Simulation summary

| Compound | Method | Remark | Result |
|---|---|---|---|
| W5Si3(100) (I4/mcm) grown on CaSe(100) (Fm-3m) | r2SCAN+rVV10 | - | shortest distance across 2.59 Å; interface dipole 1.17 eV |
| P4/mmm TiAl(110) on P42/nmc ZrO2(001) | r2SCAN+rVV10 with HSE06 band edges | this method failed a lab check: a barrier's change between two metals on one substrate | electron barrier 0.952 eV; hole barrier 4.74 eV |